calcium actinium chromium oxide CaAcCr2O8 (space group #119)
functional: HSE06
max. abs. magnetic moment per Cr atom (within atomic spheres): 0.75 μ_B